Pt₄Sr₃BaTe₄ (C2/m) | DFT-r2SCAN | ΘD (elastic): 195.7 K
MoSSe (Pnnm), sheet, 2 layers | HISS+SOC | electron effective mass m*: 0.38 m_0
CoRh₅ (P3̄m1), (101̄0) face, 6.9 Å thick | DFT-HSE06 (remark: doubtful: it includes the strain energy of another functional's geometry) | surface energy: 2.10 J m⁻²
chalcopyrite InAgTe₂, Ta_Ag, 12.5% Ta doping | Hartree-Fock (remark: doubtful: the moment doesn't fit the electron count, so bands are partly filled on this k-mesh) | net magnetic moment of the simulation cell (spin only): 1.75 Bohr magnetons | largest on-site spin moment: 1.503 Bohr magnetons
Zn₂Cu₇Y₃ (C2/m), Sc_Y (16-fold site), 1 in every 9 substituted | vdW-DF3-opt1 (remark: doubtful: it includes the strain energy of another functional's geometry) | ΔE_sub: -0.07 eV
Sc4Ru2GaSn (R-3m), neutral Sc-on-Ga antisite, 32-atom cell | DFT-r2SCAN | average DOS within approximately ±0.4 eV of the Fermi level: 0.591 states/eV per atom
AlCr (Fd3̄m), Cr_Al (q = 0), Cr-rich case, periodic cell with 32 atoms | MS0 (remark: doubtful) | defect formation enthalpy ΔHf: -0.22 eV
GaNiF₆ (R3̄), Zn_Ga, 1 in every 4 substituted | DFT-r2SCAN | average DOS within approximately ±0.4 eV of the Fermi level: 0.176 states/eV per atom | spin polarization P close to the Fermi level: 48.12 % | net magnetic moment of the simulation cell (spin only): 4.465 Bohr magnetons | largest on-site spin moment: 2.137 Bohr magnetons
TaSn3S7Se (P3m1), neutral Se-on-Sn antisite (site 3 of 3), 36-atom cell, from the pure elements | HSE06+D3(BJ) (remark: doubtful: it includes the strain energy of another functional's geometry) | defect formation enthalpy ΔHf: 2.78 eV
CoCr₂ (I4/mmm) | DFT (LDA) | average DOS within approximately ±0.4 eV of the Fermi level: 1.015 states/eV per atom
YBa₂O₃F (P4/nmm), (100) face, 4.3 Å thick | DFT-HSE06 | electron affinity: 0.91 eV
SnPdAg₂ (P6̄m2), (112̄0) face, 6.0 Å thick | DFT-r2SCAN | surface energy: 0.67 J m⁻²
TaScCaBaO₆ (F4̄3m) | DFT-HSE06 (remark: doubtful: the cell and its end members may not have kept one structure) | formation energy referenced to the Fm3̄m phases of Ba₂ScTaO₆ and Ca₂ScTaO₆: 10.30 meV/atom
FeGe₃ (P1̄) | r²SCAN+rVV10 | computed Eg: 0.00 eV
AgCl (R3m), Se_Cl (site 2 of 4), 1 in every 16 substituted | DFT-PBEsol | ΔE_sub: 1.39 eV
CdSiP2 (I-42d), Fe substituting for Si, 1 in 8 | HSE12 | computed largest energy gap near the Fermi level: 1.563 eV | computed E_LUMO − E_HOMO: 1.563 eV [experimental value: CdSiP2 (chalcopyrite, I-42d): band gap 2.21 eV (300 K, pseudodirect, undoped)]
Ga₃Pd₂Ca₃Ge (P6̄2m) | DFT-r2SCAN | E_form: -0.63 eV per atom
MoZrSeTe₃ (P3m1), Mo_Zr (q = 0), 24-atom supercell | rVV10 | average DOS within approximately ±0.4 eV of the Fermi level: 0.467 states/eV per atom
ordered Hf₀.₅Zr₀.₅Si (P4/mmm), (110) face, 13.3 Å thick | optB88-vdW | work function Φ: 4.70 eV
D022 Pd₃V, (100) face, 7.6 Å thick | BLYP (remark: not the ground state; doubtful) | surface energy: 1.32 J m⁻²
HgRbF₂Br (P2₁/m), (010) face, 4.8 Å thick | DFT-r2SCAN | ionization potential (IP): 6.39 eV
AlW₂V₃ (P4/mmm), Ge_Al, 1 in every 4 substituted | DFT-r2SCAN (remark: doubtful: the average over energy may be far from the value at the Fermi level itself, and can even change the other way) | average DOS within approximately ±0.4 eV of the Fermi level: 0.750 states/eV per atom
KYSiSe3S (P21) | DFT-HSE06 | computed Eg: 3.41 eV
BaTa2O6 (P-31m), (11-20) surface, 8.0 Å film | DFT-PBEsol | electron affinity: 3.48 eV
LiScTiRuO6 (P21) | N12 | average DOS within approximately ±0.4 eV of the Fermi level: 0.342 states/eV per atom | spin polarization P close to the Fermi level: -65.50 % | largest on-site spin moment: 1.351 Bohr magnetons
cubic BAs | DFT-PBEsol | unit-cell parameter a: 4.778 Å | mass density: 5.221 g cm⁻³ | mean NN distance: 2.069 Å | average nearest-neighbor distance around As (CN = 4): 2.069 Å [experimental value: a = 4.777 Å, density 5.22 g/cm³ (zincblende, 300 K)]
PdLiKCl₆ (P312) | PET-OMat-S (machine-learned potential) | lowest q = 0 optical phonon frequency ν_opt (minus sign if imaginary): 42.92 cm-1
RuZr₆Te₂ (P31m), Br_Te, 1 in every 6 substituted | DFT-HSE06 | ΔE_sub: 1.87 eV
TiSe (Pnma) | GFN1-xTB (tight binding) | average DOS within approximately ±0.4 eV of the Fermi level: 3.296 states/eV per atom
HgCd₂Te₃ (Imm2), (010) face, 6.9 Å thick | DFT-PBEsol | ionization potential (IP): 5.02 eV
Ta2TiC3 (P-3m1), Cl substituting for C (site 4 of 4), 1 in 24 | DFT-r2SCAN | average DOS within approximately ±0.4 eV of the Fermi level: 0.236 states/eV per atom
NbPd6Au2 (Immm) | DFT-r2SCAN | mass density: 13.25 g cm⁻³ | mean NN distance: 2.749 Å | unit-cell parameter a: 3.917 Å | length of lattice vector b: 8.430 Å | lattice parameter c: 8.542 Å | average nearest-neighbor distance around Pd (CN = 12): 2.810 Å